Simulation summary

Calculations on Bi2 K1 Mg4 Sb1 (P4/mmm) (uniaxial [001] strain of +0.8%) with LAK yield an E_strained − E_unstrained of 0.195 meV per atom and an applied uniaxial stress (σ > 0 for tension) of 0.276 GPa.
Calculations on XA-type Fe2CoSi (+1.5% biaxial strain parallel to (001)) with PET-OMat-S (machine-learned potential) yield an E_strained − E_unstrained of 4.264 meV per atom and a mean in-plane stress σ∥ (positive = tensile) of 4.098 GPa.